Calculated properties

PBEsol (partly with r2SCAN force constants) + T-matrix and Boltzmann transport run on ZnInGaO4 (R3m), vacancy on O's site, ordered model, (1 Ga + 3 In)-coordinated O site, neutral, 1e20 defects/cm³, 300 K, relaxation-time approximation (remark: the same calculation in r2SCAN missed its lab check; the real, disordered material conducts heat much less well; a lower structure may have been missed; this charge state may not be the stable one) finished: phonon MFP at 50% thermal conductivity accumulation = 220 nm